First-principles data

compound, symmetry, case, functional, result
Zr3TiS8, -, "P substituting for S (next to 1 Ti and 2 Zr) in a sheet, 1 in 24", HSE06 hybrid DFT, calculated widest gap near the Fermi level 1.289 eV; calculated gap between filled and empty levels 0.000 eV
Ni3Ag3Sn2, #166, "(11-20) slab, d_slab = 4.3 Å", r2SCAN+rVV10, density of states within about 0.2 eV of the Fermi level 0.574 states/eV per atom